Calculations on Ta substituting for Si at the (131) twin boundary in C54 TiSi2 (2.74 solutes/nm², a < b < c setting) with r2SCAN yield a d_min(Ta-Si) of 2.52 Å, a d_min(Ta-Ti) of 2.83 Å, a Bader-analysis charge state of the tantalum solute (negative = electrons gained) of 0.70 e and an expansion normal to the boundary relative to the clean boundary of 0.19 Å.